First-principles data

Sc6RuSn2 (#189), N at an interstitial site (N_i) | DFT-r2SCAN | interstitial nitrogen binding energy 3.23 eV | ΔV_rel(N_i) -0.7 Å^3 | change in total magnetization of the cell upon insertion of one N atom 0.25 Bohr magnetons
Y2ScTiGe2 (#131), N at an interstitial site (N_i) | DFT-r2SCAN | interstitial nitrogen binding energy 3.93 eV | ΔV_rel(N_i) 1.8 Å^3 | change in total magnetization of the cell upon insertion of one N atom -0.93 Bohr magnetons
Y5Ge3 (#193), N at an interstitial site (N_i) | DFT-r2SCAN | interstitial nitrogen binding energy 3.64 eV | ΔV_rel(N_i) -4.1 Å^3
Lu2Y2ScGe3 (#166), N at an interstitial site (N_i) | DFT-r2SCAN | interstitial nitrogen binding energy 3.80 eV | ΔV_rel(N_i) -1.9 Å^3 | change in total magnetization of the cell upon insertion of one N atom 0.00 Bohr magnetons
Ti3Cr2Si3 (#63), N at an interstitial site (N_i) | DFT-r2SCAN | interstitial nitrogen binding energy 2.13 eV | ΔV_rel(N_i) -12.1 Å^3 | change in total magnetization of the cell upon insertion of one N atom 2.43 Bohr magnetons
LiSc5Al2 (#123), N at an interstitial site (N_i) | DFT-r2SCAN (remark: in a cell of 16 atoms) | interstitial nitrogen binding energy 4.63 eV | ΔV_rel(N_i) 0.7 Å^3
Y2ZrSi2 (#127), N at an interstitial site (N_i) | DFT-r2SCAN | interstitial nitrogen binding energy 3.54 eV | ΔV_rel(N_i) -0.8 Å^3 | change in total magnetization of the cell upon insertion of one N atom 0.00 Bohr magnetons
Th2ScSi2 (#127), N at an interstitial site (N_i) | DFT-r2SCAN | interstitial nitrogen binding energy 3.65 eV | ΔV_rel(N_i) 2.4 Å^3 | change in total magnetization of the cell upon insertion of one N atom -0.80 Bohr magnetons
YTiGe (#139), N at an interstitial site (N_i) | DFT-r2SCAN | interstitial nitrogen binding energy 3.69 eV | ΔV_rel(N_i) 1.6 Å^3 | change in total magnetization of the cell upon insertion of one N atom -1.16 Bohr magnetons
Ca2ScSi2 (P4/mbm), interstitial N | DFT-r2SCAN | interstitial nitrogen binding energy 3.33 eV | ΔV_rel(N_i) 0.4 Å^3 | change in total magnetization of the cell upon insertion of one N atom 0.60 Bohr magnetons
Sr3LaAl8 (#51), N at an interstitial site (N_i) | DFT-r2SCAN | interstitial nitrogen binding energy 1.87 eV | ΔV_rel(N_i) 9.3 Å^3 | change in total magnetization of the cell upon insertion of one N atom -1.68 Bohr magnetons